Calculated properties

Calculations on CaRh2In3 [Cmcm] with r²SCAN yield a nearest neighbours (Rh–In) of 2.69 Å and a nearest neighbours (Ca–Rh) of 3.17 Å. Calculations on Pd4Au2Al [P1] with r²SCAN yield a nearest neighbours (Pd–Al) of 2.47 Å, a nearest neighbours (Pd–Pd) of 2.71 Å, a nearest neighbours (Pd–Au) of 2.74 Å and a nearest neighbours (Au–Au) of 2.76 Å. Calculations on Mg2Pd3Sn [Cmmm] with r²SCAN yield a nearest neighbours (Mg–Pd) of 2.76 Å and a nearest neighbours (Pd–Sn) of 2.77 Å. With r²SCAN, we obtain for orthorhombic scandium tungstate a nearest neighbours (W–O) of 1.77 Å and a nearest neighbours (Sc–O) of 2.07 Å.